At the r²SCAN+rVV10 level, hexagonal La3CoTe in P63/m, No. 176 shows a density of states at the Fermi energy of 0.63 per eV per atom.
According to r²SCAN, monoclinic Cr5Te2Se6 in C2/m, No. 12 has a density of states at the Fermi energy of 0.21 per eV per atom.
At the r²SCAN level, Sr2PdGe3 in Fmmm shows a density of states at the Fermi energy of 0.36 per eV per atom.
According to r²SCAN, orthorhombic SrMg6In6 in Immm, No. 71 has a density of states at the Fermi energy of 0.30 per eV per atom.
At the r²SCAN+rVV10 level, Sr5In2Bi6 in Pbam shows a density of states at the Fermi energy of 0.019 per eV per atom.
According to r²SCAN, Ca2Cu2Ag in C2/c has a density of states at the Fermi energy of 0.39 per eV per atom.
According to r²SCAN, tetragonal Ni5Zn2As in I4/mmm, No. 139 has a density of states at the Fermi energy of 0.60 per eV per atom.
At the r²SCAN level, hexagonal Ti4C2SbSe in P-6m2, No. 187 shows a density of states at the Fermi energy of 0.45 per eV per atom.